DFT results

Within r²SCAN, tetragonal HfCuAg intermetallic (I4mm) (on the lattice of HfAuAg) is found to have a mean nearest-neighbour (NN) spacing of 2.828 Å and a mean distance d_avg of the 10 nearest atoms from the Cu site of 2.893 Å.

hexagonal tantalum tin selenide TaSnSe2 (P-6m2) (-2.25% uniaxial strain along [1-100], other dimensions held) was studied in r²SCAN, where its mean nearest-neighbour (NN) spacing equals 2.663 Å, its d_min(Ta–first shell) equals 2.568 Å and its distance from Ta to its farthest first-shell neighbor equals 2.583 Å.